DFT results

IrLa₂Lu₄Te₂ in Amm2 | r²SCAN | density of states within about 0.4 eV of the Fermi level 0.790 states/eV per atom | highest zone-centre vibration of the computed cell 146.2 cm⁻¹
N₂ScY in C2, neutral Sc vacancy (VSc) (site 3 of 3), 36-atom cell, μ_i = μ_i(pure element) | LDA (remark: doubtful: it includes the strain energy of another functional's geometry) | formation energy 9.2 eV
O₇Si₂SrTi in Cmcm, Fe substitutional on Si (FeSi), 1/8 substitution | r2SCAN+rVV10 | net spin moment of the cell 4 μB | largest spin moment on one atom 3.023 μB
Cu₄HfIr in F4̄3m, Sc substitutional on Hf (ScHf), 1/4 substitution | r²SCAN | lattice constant a 6.796 Å | mean distance from the doped site to its 16 nearest neighbours 2.858 Å | change in volume per atom 0.180 %
CaCu₂Ga₂Sc (112̄0) surface in P3̄m1, 4.3-Å-thick slab | PET-OMAD-S (machine-learned potential) | surface energy 1.3 J/m2
AgAs₃Sn₂ in Cc, In substitutional on Sn (InSn) (site 2 of 2), 1/12 substitution | HSE06 | computed gap between filled and empty levels 0.000 eV
AgPd₄ in C2/m, Cu substitutional on Pd (CuPd) (next to 4 Ag and 8 Pd), 1/28 substitution | r²SCAN | density of states within about 0.4 eV of the Fermi level 1.305 states/eV per atom
BaCa₃Pd in Pm3̄m, Cd substitutional on Pd (CdPd), 1/8 substitution | PBEsol | density of states within about 0.4 eV of the Fermi level 0.925 states/eV per atom
CuAuSn in F-43m, (110) surface, 6.4 Å film | r²SCAN (remark: doubtful) | density of states within about 0.2 eV of the Fermi level 0.364 states/eV per atom
AgRu₃Ti₄ in Fmmm | PET-OMat-S (machine-learned potential) | formation energy -0.5 eV/atom
AgInZr₂ in I4/mmm | PBEsol | density of states within about 0.4 eV of the Fermi level 0.921 states/eV per atom
Cr₂Mn (101̄1) surface in P3̄m1, 9.9-Å-thick slab | HSE06 | density of states within about 0.2 eV of the Fermi level 0.856 states/eV per atom
MgLaRhSi2 in F222 | HSE06 | volume 19 Å³/atom
4H-Ge in P6₃/mmc, Ni on a lattice site (NiGe) (site 2 of 2), 1/32 substitution | r²SCAN | lattice constant a 3.997 Å | lattice constant c 13.04 Å | mean distance from the doped site to its 4 nearest neighbours 2.285 Å | change in volume per atom -1.110 %
HfO₄Sn, slab cut parallel to the (001) plane, film thickness ~10 Å, plane indexed on the ordered lattice | HSEsol | electron affinity 4.0 eV
Pb2SnS2Se in P-3m1, (11-20) surface, 8.4 Å film | LDA (remark: doubtful: it includes the strain energy of another functional's geometry) | surface energy 0.4 J/m2
hexagonal Si₂Y, Ir substitutional on Si (IrSi), 1/24 substitution | r²SCAN | lattice constant a 4.062 Å | lattice constant c 4.002 Å | mean distance from the doped site to its 3 nearest neighbours 2.295 Å | change in volume per atom -0.128 %
STeW, neutral Te vacancy (VTe) in a sheet, simulation box of 48 atoms | HISS (remark: doubtful) | electron affinity 4.8 eV
Cu₅Pd₃ in Cmmm | HSEsol | computed band gap 0.0 eV
MoTa₃ in Immm | r²SCAN | lattice constant a 3.241 Å | lattice constant b 4.634 Å | lattice constant c 9.247 Å
CdCl₆IrK in C2 | PBEsol | volume 28 Å³/atom
palmierite-type Ba₃Nb₂O₈, In substitutional on Nb (InNb), 1/4 substitution | MACE-MPA-0 (machine-learned potential) | substitution energy 8.5 eV
Cl₄GaOTa in C2, 2D sheet, 2-layer-thick film | r2SCAN+rVV10 | mean distance to the nearest neighbour 2.294 Å | height between the outermost atoms 9.219 Å | mean spacing of the layers 5.790 Å
AgBr₃Rb in I4/m, neutral Br vacancy (VBr) (4-fold site), 30-atom cell, μ_i = μ_i(pure element) | PET-OMAD-S (machine-learned potential) | formation energy 0.8 eV
Ge₈NbTi₃ in C222, W substitutional on Ti (WTi) (site 2 of 2), 1/6 substitution | HSE12s | density of states within about 0.4 eV of the Fermi level 0.317 states/eV per atom
C₃Mo₂Ta₂ (010) surface in C2/m, 4.6-Å-thick slab | AM05 (remark: doubtful: it includes the strain energy of another functional's geometry) | surface energy 3.5 J/m2
Ba₂F₂Fe₂OSe₂ (100) surface in I4/mmm, 6.2-Å-thick slab | PBEsol | magnetic moment 0.8 μB/atom
Ba₃Sb₃Sr₂ in P6₃/mcm | r²SCAN | lattice constant a 9.939 Å | lattice constant c 7.611 Å
Na₂PS₄Tl (100) surface in I4̄2m, 7.0-Å-thick slab | LDA (remark: doubtful: it includes the strain energy of another functional's geometry) | surface energy 0.4 J/m2
Ag₄AuSn, slab cut parallel to the (010) plane, ~9 Å thick, indexed on the ordered crystal's axes, outermost Sn replaced by Sb | HSE06 (remark: doubtful) | density of states within about 0.2 eV of the Fermi level 0.343 states/eV per atom
GeY in C2/c, neutral Ge antisite on the Y site (GeY), simulation box of 32 atoms | r²SCAN | density of states within about 0.4 eV of the Fermi level 0.506 states/eV per atom
CuGa₄Ni₂Y (112̄0) surface in R3̄m, 8.1-Å-thick slab | HSEsol | work function 4.3 eV